Calculated properties

The (011) surface of B19 TiPd [Pmma] was studied in r2SCAN, where its surface energy equals 1.81 J/m². Within r2SCAN, Ti2ZnAl [P4/mmm] is found to have a volume of 15.8 Å³ per atom. Within r2SCAN+U, rhombohedral CrVO3 [R3c] is found to have a bulk modulus of 229 GPa. tetragonal Li2MgH4 [P4122] was studied in r2SCAN+rVV10, where its density equals 1.03 g/cm³, its energy above competing phases equals 13 meV/atom and its cohesive energy equals 2.44 eV/atom. Within r2SCAN, monoclinic Ag2SiS3 [P21/c] is found to have a calculated least direct gap of 2.04 eV. orthorhombic MgFe2O(PO4)2 [Pnma] was studied in r2SCAN+U, where its gain of a spin spiral over the lowest collinear order equals 1.3 meV per magnetic atom, its period of the spin spiral equals 20 Å, its angle from collinear of the spiral's nearest spins that turn equals 56 ° and its twist of the spin spiral equals 180 ° per nm. Within r2SCAN+rVV10, cubic Si3As4 [P-43m] is found to have a density of 4.27 g/cm³, an energy above competing phases of 53 meV/atom and a cohesive energy of 3.87 eV/atom. Within PBEsol, Y3RuGe2 [Pnma] is found to have a net magnetic moment of 0.00 μB per atom.